When the reaction Mo(NtBu)2(NMe2)2 → Mo(NtBu)(NMe2)2* + NtBu* (Mo(NtBu)2(NMe2)2 = bis(tert-butylimido)bis(dimethylamido)molybdenum) at a full inhibitor layer of aniline (bound by aniline → C6H6N* + ½ H2; 2.0 per nm²) on bare W(110) (1.48 nm² cell) is calculated with rev-vdW-DF2//r2SCAN+rVV10 (remark: not checked against measurements; an unconfirmed saddle), the transition-state energy (relative to the separated reactants) is 1.65 eV, the activation barrier (from the adsorbed state) is 2.60 eV and the shift of the transition-state energy by the inhibitor (inhibited less uninhibited surface, each at its best site) is 6.10 eV. We ran r2SCAN+rVV10 on the reaction [CH3O3S]* + Hf(NMe2)4 → NMe2* + [CH3O3S]Hf(NMe2)3 (Hf(NMe2)4 = tetrakis(dimethylamido)hafnium) at a full inhibitor layer of methanesulfonic acid (bound by MeSO3H + OH* → CH3SO3* + H2O; 3.4 per nm²) on amorphous SiO2 film surface with an areal OH density of 4.1/nm² (A = 1.45 nm² per cell) (remark: not checked against measurements; an unconfirmed saddle; one patch of a glass that a learned potential made; the slab has a lower form) and found that its transition-state energy (relative to the separated reactants) is -0.19 eV and its activation barrier (from the adsorbed state) is 0.71 eV. When the reaction [C4H9S]* + GaCl3 → Cl* + [C4H9S]GaCl2* at a full inhibitor layer of butanethiol (bound by BuSH → C4H9S* + ½ H2; 5.9 per nm²), less one molecule per cell, on clean (110) surface of molybdenum (A = 1.54 nm² per cell) is calculated with optB88-vdW//r2SCAN+rVV10 (remark: not checked against measurements; the top may be a constrained point on the way into the layer), the transition-state energy (relative to the separated reactants) is -0.07 eV. When the reaction [C8H17O3P]H* + MoCl5 → [C8H17O3P]MoCl4* + HCl at a full inhibitor layer of octylphosphonic acid (bound by OctPO3H2 + NH2* → PC8H18O3* + NH3; 4.3 per nm²) on amorphous Si3N4 surface with 4.3 NH2 nm⁻² and 4.3 NH nm⁻² (A = 1.16 nm² per cell) is calculated with HSE06-D3(BJ)//r2SCAN+rVV10 (remark: not checked against measurements; from a constrained structure, not a true saddle; its edge-sharing tetrahedra may be unusually reactive; one patch of a glass that a learned potential made; the products lie above the transition state; the slab has a lower form), the transition-state energy (relative to the separated reactants) is 1.66 eV. When the reaction O-H* + HfI4 → O-HfI3* + HI (first ligand exchange) on monoclinic HfO2(-111) with hydroxyl coverages of 2.3 OH/nm² (terminal) and 2.3 OH/nm² (bridging) (A = 1.31 nm² per surface cell) is calculated with r2SCAN+rVV10 (remark: this method missed its lab check on barriers; a higher saddle may lie on the way; a lower path may exist), the transition-state energy (relative to the separated reactants) is -1.73 eV and the reverse barrier (from the adsorbed products) is 0.55 eV. We ran optB88-vdW//r2SCAN+rVV10 on the reaction [C4H9S]* + Ru(C6H6)(chd) → [C4H9S]Ru(C6H6)* + chd (Ru(C6H6)(chd) = (benzene)(1,3-cyclohexadiene)ruthenium) at a full inhibitor layer of butanethiol (bound by BuSH → C4H9S* + ½ H2; 5.7 per nm²) on clean (0001) surface of ruthenium (A = 1.57 nm² per cell) (remark: not checked against measurements; from a constrained structure, not a true saddle) and found that its transition-state energy (relative to the separated reactants) is 6.41 eV and its activation barrier (from the adsorbed state) is 7.10 eV. We ran rev-vdW-DF2//r2SCAN+rVV10 on the reaction Ru(EtCp)(dmpd) → Ru(dmpd)* + EtCp* (Ru(EtCp)(dmpd) = (2,4-dimethylpentadienyl)(ethylcyclopentadienyl)ruthenium) at a full inhibitor layer of ethanol (bound by EtOH → C2H5O* + ½ H2; 6.7 per nm²) on clean TiN(100) (A = 1.78 nm² per cell) (remark: not checked against measurements; a surface atom is drawn up, over an unknown barrier; from a constrained structure, not a true saddle) and found that its transition-state energy (relative to the separated reactants) is 6.27 eV, its activation barrier (from the adsorbed state) is 6.75 eV and its shift of the transition-state energy by the inhibitor (inhibited less uninhibited surface, each at its best site) is 5.65 eV. We ran r2SCAN+rVV10 on the reaction Si-C + NH3 → Si-NH2 + H-C of one molecule with one Si-C bond in non-crystalline SiC hydrogenated to 42 at.% H (cell formula Si40C44H60) (single typical site, bond length 1.91 Å, first shell of target Si: 4 C, of leaving C: 1 H and 3 Si, angles to the bond at C: 107°, 111°, 115°) (remark: barely checked against measurements; the glass is a bond-switching model; probably about 0.2 eV too low, to judge by coupled cluster on molecules) and found that its transition-state energy (relative to the free gas and the empty glass) is 3.84 eV and its activation barrier (from the molecule's lowest state beside the bond) is 1.96 eV. When the reaction Mo(CO)6 → Mo(CO)5* + CO at a full inhibitor layer of pyridine (bound by pyridine → pyridine*; 0.9 per nm²) on amorphous Al2O3 film surface with an areal OH density of 7.2/nm² (A = 1.11 nm² per cell) is calculated with HSE06-D3(BJ)//r2SCAN+rVV10 (remark: not checked against measurements; one patch of a glass that a learned potential made; the slab has a lower form), the transition-state energy (relative to the separated reactants) is 0.11 eV, the activation barrier (from the adsorbed state) is 1.10 eV, the reaction energy (from the separated reactants to the adsorbed products) is -0.54 eV and the reaction energy (from the separated reactants to the separated products) is -0.20 eV. When the reaction Zr-O + H2 → Zr-H + H-O of one molecule with one Zr-O bond in amorphous ZrO2 (at one 2.01 Å bond picked for a low transition state, with the attacked Zr bonded to 7 O, and the leaving O to 2 Zr at an angle of 150° to the bond) is calculated with r2SCAN on r2SCAN+rVV10 geometries (remark: barely checked against measurements; a learned potential made the glass; other bonds change too; probably about 0.2 eV too low, to judge by coupled cluster on molecules; the search is unsure in glasses with a metal; the attacked bond doesn't fully break), the transition-state energy (relative to the free gas and the empty glass) is 1.01 eV and the activation barrier (from the molecule's lowest state beside the bond) is 0.61 eV.